{"compound": "La5GeSe4", "space_group": "I4/m", "system": "neutral interstitial Se (Se_i), 30-atom cell, μi = μi(pure element)", "method": "r2SCAN", "defect formation energy [eV]": 0.47}
{"compound": "ZrNi3Ge2", "space_group": "P6_3/mmc", "system": "neutral Zr vacancy (VZr), 36-atom cell, μi = μi(pure element)", "method": "PBEsol", "defect formation energy [eV]": 3.55}
{"compound": "Ca2AgIn", "space_group": "Fm-3m", "system": "neutral In-on-Ag antisite (InAg), 32-atom cell, μi = μi(pure element)", "method": "HSE06", "remark": "doubtful: it includes the strain energy of another functional's geometry", "defect formation energy [eV]": -0.49}
{"compound": "CaAuBi", "space_group": "R-3m", "system": "neutral Bi vacancy (VBi), 24-atom cell, μi = μi(pure element)", "method": "r2SCAN", "defect formation energy [eV]": 1.60}
{"compound": "CdZn7S6Te2", "space_group": "P3m1", "system": "neutral S vacancy (VS) (site 3 of 6), 48-atom cell, μi = μi(pure element)", "method": "HSE06", "defect formation energy [eV]": 3.76}
{"compound": "LaZnF5", "space_group": "C2/c", "system": "neutral F vacancy (VF) (site 1 of 3), 28-atom cell, μi = μi(pure element)", "method": "r2SCAN", "defect formation energy [eV]": 6.16}
{"compound": "CeCr2CSi2", "space_group": "P4/mmm", "system": "neutral Ce vacancy, 24-atom cell, from the pure elements", "method": "r2SCAN", "defect formation energy [eV]": 4.74}
{"compound": "CdHg2ZnTe4", "space_group": "P-4m2", "system": "neutral Hg-on-Zn antisite (HgZn), 32-atom cell, μi = μi(pure element)", "method": "r2SCAN+rVV10", "defect formation energy [eV]": 0.70}
{"compound": "CrRu2Co", "space_group": "P4/mmm", "system": "neutral Co vacancy (VCo), 32-atom cell, μi = μi(pure element)", "method": "PBEsol", "defect formation energy [eV]": 2.70}
{"compound": "MgRhPdGa", "space_group": "F-43m", "system": "neutral Mg vacancy (VMg), 32-atom cell, μi = μi(pure element)", "method": "r2SCAN", "defect formation energy [eV]": 1.57}
{"compound": "Hf2NbTi2C5", "space_group": "R-3m", "system": "neutral Ti-on-Nb antisite (TiNb), 40-atom cell, μi = μi(pure element)", "method": "MACE-MPA-0 (machine-learned potential)", "defect formation energy [eV]": -0.49}
{"compound": "VMo2NbS8", "space_group": "Cm", "system": "neutral S-on-Mo antisite (S_Mo) (site 2 of 2), 24-atom cell, μi = μi(pure element)", "method": "BEEF-vdW", "remark": "doubtful: it includes the strain energy of another functional's geometry", "defect formation energy [eV]": 4.88}
{"compound": "Cd4SSe2Te", "space_group": "Pma2", "system": "neutral Te-on-Se antisite (TeSe) (site 1 of 2), 32-atom cell, μi = μi(pure element)", "method": "PBEsol", "defect formation energy [eV]": 0.49}
{"compound": "Na2YScSe4", "space_group": "P2/m", "system": "neutral Y vacancy (VY), 32-atom cell, μi = μi(pure element)", "method": "r2SCAN+D3(BJ)", "defect formation energy [eV]": 9.18}
{"compound": "CaPdIn5", "space_group": "P4/mmm", "system": "neutral Pd vacancy (VPd), 28-atom cell, μi = μi(pure element)", "method": "rev-vdW-DF2", "remark": "doubtful: it includes the strain energy of another functional's geometry", "defect formation energy [eV]": 1.58}
{"compound": "Pt3In", "space_group": "C2/m", "system": "neutral Pt vacancy (VPt) (site 3 of 3), Pt-rich case, periodic cell with 32 atoms", "method": "PET-OMat-S (machine-learned potential)", "defect formation energy [eV]": 0.75}
{"compound": "HfZr2TiN4", "space_group": "I-4m2", "system": "neutral N vacancy (VN) (next to 2 Hf, 1 Ti and 3 Zr), 32-atom cell, μi = μi(pure element)", "method": "MACE-MPA-0 (machine-learned potential)", "defect formation energy [eV]": 3.08}
{"compound": "Ga7N2P2As3", "space_group": "P1", "system": "neutral N-on-P antisite (NP) (site 1 of 2), 28-atom cell, μi = μi(pure element)", "method": "PBEsol", "defect formation energy [eV]": 0.52}
{"compound": "Ba3Hf2VO9", "space_group": "P-3m1", "system": "neutral O vacancy (Vac_O) (next to 2 Hf), 30-atom cell, μi = μi(pure element)", "method": "HSE06", "remark": "doubtful: it includes the strain energy of another functional's geometry", "defect formation energy [eV]": 5.20}
{"compound": "Ta3Sn", "space_group": "P4/mmm", "system": "neutral Sn-on-Ta antisite (site 2 of 2), 32-atom cell, Ta-rich", "method": "HSE06", "remark": "doubtful: it includes the strain energy of another functional's geometry", "defect formation energy [eV]": 1.09}
{"compound": "SrRuZnP", "space_group": "P4/nmm", "system": "neutral Ru vacancy (VRu), 32-atom cell, μi = μi(pure element)", "method": "r2SCAN", "defect formation energy [eV]": 2.01}
{"compound": "ordered NbS0.5Se1.5", "space_group": "P-6m2", "system": "neutral S-on-Se antisite (SSe) (site 3 of 3), 36-atom cell, μi = μi(pure element)", "method": "PET-OMat-S (machine-learned potential)", "remark": "doubtful: it includes the strain energy of another functional's geometry", "defect formation energy [eV]": -0.34}
{"compound": "GaB2NAs2", "space_group": "P3m1", "system": "neutral B vacancy (VB) (next to 1 N), 54-atom cell, μi = μi(pure element)", "method": "HSE06", "remark": "doubtful: it includes the strain energy of another functional's geometry", "defect formation energy [eV]": 2.73}
{"compound": "Mo2CuAl9", "space_group": "P312", "system": "neutral Al vacancy (VAl) (site 3 of 4), 36-atom cell, μi = μi(pure element)", "method": "r2SCAN", "defect formation energy [eV]": 2.09}